DFT results

Calculations on an Y_Al center in magnesium aluminate spinel with DD-RSH-CAM (remark: this charge state isn't settled) yield an Y–O nearest-neighbour bond length for charge +2 of 2.08 Å and a magnitude of the Y displacement from its lattice site for defect charge +2 of 0.35 Å.
Calculations on an Y_In center in bixbyite indium oxide (Ia-3, cubic) (on the 24d site with 6 O neighbours at a mean 2.19 Å) with HSE06 yield an Y–O nearest-neighbour bond length for charge 0 of 2.19 Å and a magnitude of the Y displacement from its lattice site for defect charge 0 of 0.01 Å.